First-principles data

Q: What does SevenNet-0 (machine-learned potential) give for CdGaInO₄ (R3m, #160) (remark: without LO-TO splitting)?
A: The highest Γ-point phonon frequency is 560 cm^-1.